MACE-MPA-0 (machine-learned potential) gives B2NP (Cm, No. 8) a wavenumber of the lowest-lying optical phonon at the Brillouin zone centre (negative if imaginary) of 218.6 1/cm.